Simulation summary

1. Y3Co3Ga8(100) (space group Immm): r²SCAN γ_surf 1.4 J/m²
2. rock salt PaAs(100): r²SCAN γ_surf 1.1 J/m²
3. NiV2O6 (space group P21/c), (100) surface: r²SCAN+U γ_surf 0.8 J/m²
4. Mg3MnSe4(331) (space group P-43m): r²SCAN+rVV10 (remark: may be polar) γ_surf 0.8 J/m²
5. Zr5Si3B(10-11) (space group P6_3/mcm): r²SCAN γ_surf 2.1 J/m²
6. SbAsS3(001) (space group Pnma): r²SCAN+rVV10 γ_surf 0.2 J/m²
7. Mg3In2Se6(11-23) (space group R3): r²SCAN+rVV10 γ_surf 0.6 J/m²
8. L12 Mg3In(110) (space group Pm-3m): r²SCAN γ_surf 0.7 J/m²
9. CTGS(02-21) (space group P321): r²SCAN γ_surf 1.2 J/m²
10. tetragonal silver indium sulfide(101): r²SCAN+rVV10 γ_surf 0.6 J/m²
11. Gd3BiO3(100) (space group C2/m): r²SCAN γ_surf 0.7 J/m²
12. Zn2Te3O8 (space group C2/c), (001) surface: r²SCAN γ_surf 0.4 J/m²
13. Ca2BiScO6(11-3) (space group P2_1/c): r²SCAN γ_surf 1.3 J/m²
14. Sr5Ta4O15(01-13) (space group P-3m1): r²SCAN γ_surf 1.0 J/m²
15. YCoGa3Ge(001) (space group I4mm), treated as non-magnetic: r²SCAN γ_surf 0.8 J/m²
16. Nb13Pd3(111) (space group Amm2): r²SCAN γ_surf 2.2 J/m²
17. Al5P3Se3(33-1) (space group Cm): r²SCAN γ_surf 0.8 J/m²
18. ScZr4N4(100) (space group I4/m): r²SCAN γ_surf 2.0 J/m²
19. SrPdPtAs2 (space group P21/c), (001) surface: r²SCAN+rVV10 γ_surf 0.9 J/m²
20. half-Heusler TiPdSn(111): r²SCAN γ_surf 1.6 J/m²
21. RbMg4P3(001) (space group P4/mmm): r²SCAN+rVV10 (remark: may be polar) γ_surf 0.9 J/m²
22. rock-salt SnSe (space group Fm-3m), (110) surface: r²SCAN+rVV10 γ_surf 0.4 J/m²
23. LiNiNbO4(110) (space group P4_322): r²SCAN+U (remark: may be polar) γ_surf 1.3 J/m²
24. Fe14CoSi(110) (space group Cmmm): r²SCAN γ_surf 2.5 J/m²